Calculated properties

HSE06 + transition-state theory with a kT/h prefactor predicts that a Ga dangling bond (backed by two As and one O) near the interface of Al2O3 on Ga-terminated GaAs(001) (0.8 Å into the GaAs from interface 1, the upper cation-terminated (001) face of GaAs against Al2O3, total charge 0, reaction: Ga• + HF → Ga-F + H) (remark: one path at one site in one model; the released atom ends up bonded, not free; an end point may not be fully relaxed; not checked against measurements) has a log10 of the backward rate constant in s⁻¹, including ZPE correction, at 125 °C of 1.1 and a log10 of the backward rate constant in s⁻¹, including ZPE correction, at 400 °C of 6.2.
HISS + transition-state theory with a kT/h prefactor gives a Ge dangling bond (backed by three Si) near the interface of SiO2 on relaxed Si0.75Ge0.25(001) (0.5 Å into the Si0.75Ge0.25 from interface 2, total charge 0, reaction: Ge• + H2 → Ge-H + H) (remark: one path at one site in one model; the released atom ends up bonded, not free; the same calculation in HSE06 missed its lab check) a log10 of the backward rate constant in s⁻¹, including ZPE correction, at 125 °C of -0.4 and a log10 of the backward rate constant in s⁻¹, including ZPE correction, at 400 °C of 5.3.
HISS + transition-state theory with a kT/h prefactor gives near-interface trivalent silicon (two N back bonds, one O back bond), Si4O5N2 on Si(001) (4.1 Å into the amorphous Si4O5N2 from interface 1, total charge 0, reaction: Si-Cl + H2O → Si-OH + HCl) (remark: one path at one site in one model; an end point may not be fully relaxed; not checked against measurements) a log10 of the backward rate constant in s⁻¹, including ZPE correction, at 125 °C of 1.6 and a log10 of the backward rate constant in s⁻¹, including ZPE correction, at 400 °C of 6.4.
RPBE + transition-state theory with a kT/h prefactor predicts that regular In-O bonding site near the all-amorphous interface of Al2O3 on InGaZnO4 (3.3 Å into the amorphous InGaZnO4 from interface 2, total charge 0, reaction: In-O + HF → In-F + H-O) (remark: one path at one site in one model; more than one step, with one saddle converged; not checked against measurements) has a log10 of the backward rate constant in s⁻¹, including ZPE correction, at 125 °C of 2.9 and a log10 of the backward rate constant in s⁻¹, including ZPE correction, at 400 °C of 7.2.
r²SCAN + transition-state theory with a kT/h prefactor predicts that a Ga dangling bond (backed by three N) near the interface of SiO2 on the polar faces of GaN (0.7 Å into the GaN from interface 1, the Ga face, (0001), of GaN against SiO2, total charge 0, reaction: Ga• + H2 → Ga-H + H) (remark: one path at one site in one model; the released atom ends up bonded, not free; not checked against measurements) has a log10 of the backward rate constant in s⁻¹, including ZPE correction, at 125 °C of 6.6 and a log10 of the backward rate constant in s⁻¹, including ZPE correction, at 400 °C of 9.4.
r²SCAN + transition-state theory with a kT/h prefactor gives a near-interface N dangling bond back-bonded to two Si for Si3N4 on Si(001) (4.3 Å into the amorphous Si3N4 from interface 2, total charge 0, reaction: N• + H2 → N-H + H) (remark: one path at one site in one model; not checked against measurements) a log10 of the backward rate constant in s⁻¹, including ZPE correction, at 125 °C of 7.5 and a log10 of the backward rate constant in s⁻¹, including ZPE correction, at 400 °C of 9.9.
r²SCAN + transition-state theory with a kT/h prefactor predicts that a regular O atom near the interface of amorphous SiO2 on amorphous InGaZnO4 (3.3 Å into the amorphous InGaZnO4 from interface 1, total charge +1, reaction: O-H → H on another O, sought towards the channel's middle) (remark: one path at one site in one model; the products have a lower arrangement; not checked against measurements) has a log10 of the backward rate constant in s⁻¹, including ZPE correction, at 125 °C of 9.7 and a log10 of the backward rate constant in s⁻¹, including ZPE correction, at 400 °C of 11.2.
RPBE + transition-state theory with a kT/h prefactor gives a Si dangling bond (backed by three C) near the interface of SiO2 on the polar faces of 4H-SiC (0.8 Å into the 4H-SiC from interface 1, the Si face, (0001), of 4H-SiC against SiO2, total charge 0, reaction: Si• + HCl → Si-Cl + H) (remark: one path at one site in one model; the released atom ends up bonded, not free; not checked against measurements) a log10 of the backward rate constant in s⁻¹, including ZPE correction, at 125 °C of -11.1 and a log10 of the backward rate constant in s⁻¹, including ZPE correction, at 400 °C of -1.1.
r²SCAN+rVV10 + transition-state theory with a kT/h prefactor gives an interfacial Si dangling bond (O₂Si back-bonds) at the Si(001)/SiO2 interface, structural model 2 (0.9 Å into the amorphous SiO2 from interface 1, total charge 0, reaction: Si• + H2O → Si-OH + H) (remark: one path at one site in one model; the bonds that change differ from those named; not checked against measurements) a log10 of the backward rate constant in s⁻¹, including ZPE correction, at 125 °C of 6.0 and a log10 of the backward rate constant in s⁻¹, including ZPE correction, at 400 °C of 9.1.
r²SCAN + transition-state theory with a kT/h prefactor gives a Ga dangling-bond centre with two As and one O neighbours near the interface of Al2O3 and cation-terminated In0.5Ga0.5As(001) (0.5 Å into the In0.5Ga0.5As from interface 2, the lower cation-terminated (001) face of In0.5Ga0.5As against Al2O3, total charge 0, reaction: Ga-H + H2O → Ga-OH + H2) (remark: one path at one site in one model; an end point may not be fully relaxed; more than one step, with one saddle converged; the path dips below its end; the products have a lower arrangement; not checked against measurements) a log10 of the backward rate constant in s⁻¹, including ZPE correction, at 125 °C of 6.3 and a log10 of the backward rate constant in s⁻¹, including ZPE correction, at 400 °C of 9.2.
r²SCAN + transition-state theory with a kT/h prefactor gives regular network O atom close to the interface of amorphous HfO2 on amorphous InGa3Zn2O8 (3.4 Å into the amorphous HfO2 from interface 1, total charge +1, reaction: O-H → H on another O, sought towards the channel's middle) (remark: one path at one site in one model; an end point may not be fully relaxed; may include a change elsewhere in the stack; the path dips below its end; not checked against measurements) a log10 of the backward rate constant in s⁻¹, including ZPE correction, at 125 °C of 3.2 and a log10 of the backward rate constant in s⁻¹, including ZPE correction, at 400 °C of 7.4.
HSE06 + transition-state theory with a kT/h prefactor predicts that a Si dangling bond (backed by two Ge and one Si) near the interface of HfO2/SiO2 on Si0.75Ge0.25(001) strained to Si (0.6 Å into the Si0.75Ge0.25 from interface 4, the lower (001) face of Si0.75Ge0.25 against SiO2, total charge +1, reaction: Si-H + H in a bond of the channel → bare Si + H2) (remark: one path at one site in one model; an end point may not be fully relaxed; the path dips below its end; this method missed its lab check) has a log10 of the backward rate constant in s⁻¹, including ZPE correction, at 125 °C of 10.8 and a log10 of the backward rate constant in s⁻¹, including ZPE correction, at 400 °C of 11.9.